PBEsol gives orthorhombic Pt<sub>2</sub>Ni<sub>3</sub>CuAl<sub>6</sub> (Amm2) a formation energy per atom of -0.7 eV/atom. RPA@r2SCAN predicts that orthorhombic Sr<sub>3</sub>As<sub>2</sub> (Immm) (remark: doubtful: it includes the strain energy of another functional's geometry) has a formation energy per atom of -1.2 eV/atom. As measured, Sr3As2 (phase not stated) has a formation enthalpy of -147.3 kcal/mol (298 K). SCAN gives BaBi2Se6 (P-31m) (remark: doubtful: it includes the strain energy of another functional's geometry) a formation energy per atom of -0.5 eV/atom. PBEsol gives LiLa2AuO2S2 (P-4m2) a formation energy per atom of -2.3 eV/atom. r2SCAN predicts that orthorhombic V<sub>5</sub>W<sub>3</sub>Pd<sub>4</sub> (Imm2) has a formation energy per atom of -0.1 eV/atom. BLYP predicts that tetragonal ScNbO<sub>4</sub> (I4<sub>1</sub>/a) (remark: doubtful: it includes the strain energy of another functional's geometry) has a formation energy per atom of -3.2 eV/atom. PBEsol predicts that orthorhombic GaTaO<sub>4</sub> (Imm2) has a formation energy per atom of -2.4 eV/atom. PET-OMAD-S (machine-learned potential) gives tetragonal CaRu<sub>2</sub>BPb<sub>2</sub> (P4/mmm) a formation energy per atom of -0.1 eV/atom. RPA@r2SCAN predicts that trigonal KOsAlH<sub>6</sub> (P312) has a formation energy per atom of -0.2 eV/atom. r2SCAN predicts that monoclinic Mg<sub>2</sub>CrTaN<sub>4</sub> (P2/m) (remark: doubtful: it includes the strain energy of another functional's geometry) has a formation energy per atom of -1.2 eV/atom. PBEsol predicts that tetragonal WPtCu (I4mm) has a formation energy per atom of 0.1 eV/atom. LDA gives trigonal PbHg<sub>2</sub>Se<sub>2</sub>Te (P3m1) a formation energy per atom of -0.2 eV/atom. OFR2 predicts that orthorhombic CdSnBi<sub>2</sub> (Pmmn) (remark: doubtful: it includes the strain energy of another functional's geometry) has a formation energy per atom of 0.1 eV/atom. PBEsol gives hexagonal TiCuAu (P6/mmm) a formation energy per atom of -0.2 eV/atom. r2SCAN-L predicts that orthorhombic BaCa<sub>2</sub>Sn (Cmcm) (remark: doubtful: it includes the strain energy of another functional's geometry) has a formation energy per atom of -0.5 eV/atom. RPA@r2SCAN predicts that rhombohedral W<sub>2</sub>As<sub>2</sub>Se (R-3m) has a formation energy per atom of 0.3 eV/atom. BEEF-vdW gives NbVPd10 (C2/m) a formation energy per atom of -0.3 eV/atom. BLYP predicts that monoclinic YLuSi<sub>2</sub>O<sub>7</sub> (C2) (remark: doubtful: it includes the strain energy of another functional's geometry) has a formation energy per atom of -3.3 eV/atom. SevenNet-l3i5 (machine-learned potential) predicts that trigonal Ge<sub>5</sub>SnS<sub>5</sub>Te (P3m1) has a formation energy per atom of -0.2 eV/atom. PBEsol predicts that orthorhombic Mn<sub>4</sub>GaSn (Cmmm) has a formation energy per atom of 0.0 eV/atom. PBEsol gives tetragonal KCrF<sub>2</sub>Cl<sub>2</sub> (P4/mmm) (remark: not the ground state) a formation energy per atom of -2.1 eV/atom. PBEsol gives Hf4C2TeSe (P-6m2) a formation energy per atom of -1.1 eV/atom. PBEsol gives monoclinic TiPtAl<sub>2</sub> (P2<sub>1</sub>/m) a formation energy per atom of -0.7 eV/atom. PBEsol gives trigonal TiW<sub>3</sub>Co<sub>8</sub> (P3m1) a formation energy per atom of -0.1 eV/atom.